Computed values

[PBEsol+DMFT] SrMnSb2 (strontium manganese antimonide) in P4/nmm, Sn incorporated on the Sb sublattice (8-fold site), 1-in-16 replacement (remark: not the ground state): highest long-lived on-site d-electron moment in the paramagnetic (PM) phase = 3.949 μB, maximum instantaneous local moment of a d shell = 4.028 μB
[PBEsol+DMFT] CrRh3 intermetallic in Pm-3m: highest long-lived on-site d-electron moment in the paramagnetic (PM) phase = 1.658 μB, maximum instantaneous local moment of a d shell = 2.636 μB
[PBEsol+DMFT] GeCr2VSe6 in R3: highest long-lived on-site d-electron moment in the paramagnetic (PM) phase = 3.169 μB, maximum instantaneous local moment of a d shell = 3.409 μB
[PBEsol+DMFT] YFe4Ge2 (yttrium iron germanide) in P4_2/mnm, (100) surface, 3.6 Å thick layer: highest long-lived on-site d-electron moment in the paramagnetic (PM) phase = 2.234 μB, maximum instantaneous local moment of a d shell = 2.583 μB
[PBEsol+DMFT] cubic SrFeO3, K incorporated on the Sr sublattice, 1-in-8 replacement: highest long-lived on-site d-electron moment in the paramagnetic (PM) phase = 3.610 μB, maximum instantaneous local moment of a d shell = 3.789 μB
[PBEsol+DMFT] FeBi2F8 (iron bismuth fluoride) in C2/m, (110) surface, 11.5 Å thick layer: highest long-lived on-site d-electron moment in the paramagnetic (PM) phase = 3.922 μB, maximum instantaneous local moment of a d shell = 3.932 μB
[PBEsol+DMFT] Nb3NiSe6 (niobium nickel selenide) in P6_322, Co incorporated on the Ni sublattice, 1-in-4 replacement (remark: not the ground state): highest long-lived on-site d-electron moment in the paramagnetic (PM) phase = 1.556 μB, maximum instantaneous local moment of a d shell = 1.847 μB
[PBEsol+DMFT] Ti5NbZn6 intermetallic in Immm, (001) surface, 5.9 Å thick layer: highest long-lived on-site d-electron moment in the paramagnetic (PM) phase = 0.862 μB, maximum instantaneous local moment of a d shell = 1.927 μB, quasi-particle mass in units of the bare band mass = 1.502